DFT results

hydroxylated (0001) surface of wurtzite ZnO with 5.6 bridging OH groups per nm², surface O atom (bonded to H and 2 Zn; accepting an H bond from O; 0.2 Å above the adsorbate-free surface's top heavy atom) beside intact adsorbed SiHCl3, adsorption density 0.92 nm⁻² | r2SCAN ΔSCF on r2SCAN+rVV10 geometries (remark: its lab check passed, but had no case like this; the slab has an unscreened polarization field; at best metastable, as a reacted form is lower; a bond of the surface opens) | relaxation contribution to the O 1s chemical shift with respect to the substrate peak: 1.08 eV
Hf0.5Zr0.5O2/SiO2/Si(001), O atom (bonded to 2 Hf at 1.97 to 2.31 Å and 1 Zr at 2.16 Å; 3.5 Å from the defect's centre; 2.3 Å into the amorphous Hf0.5Zr0.5O2 from the SiO2/Hf0.5Zr0.5O2 interface nearest the channel's lower face) at interstitial H (charge -1; 4.4 Å into the amorphous Hf0.5Zr0.5O2 from the SiO2/Hf0.5Zr0.5O2 interface nearest the channel's lower face) in a stack | PBEsol ΔSCF on HSE06 geometries (remark: atoms' shifts narrowly missed their lab check; one small model of the interface; includes a wider rearrangement of the stack; without the defect, a final state kept from drawing electrons into an empty level) | ΔEB^final(O 1s), screening term only, vs. the same atom without the defect: 0.01 eV
SiO2 on GaN(1-100), O atom (bonded to 3 Si at 1.78 to 1.82 Å; 4.5 Å from the defect's centre; 5.6 Å into the amorphous SiO2 from the interface) at an O vacancy (charge +2; 4.3 Å into the amorphous SiO2 from the interface) in a stack | PBEsol ΔSCF on HSE06 geometries (remark: atoms' shifts narrowly missed their lab check; one small model of the interface) | ΔEB^final(O 1s), screening term only, vs. the same atom without the defect: -0.40 eV
amorphous Al2O3 film on amorphous InGaZnO4, O atom (bonded to 3 Al at 1.80 to 1.98 Å; 4.7 Å from the defect's centre; 1.2 Å into the amorphous Al2O3 from the interface) at an O vacancy (charge +2; 2.0 Å into the amorphous Al2O3 from the interface) in a stack | PBEsol ΔSCF on HSE06 geometries (remark: atoms' shifts narrowly missed their lab check; one small model of the interface; includes a wider rearrangement of the stack) | ΔBE(O 1s), final-state component, w.r.t. avg. BE inside defect-free a-Al2O3: -0.19 eV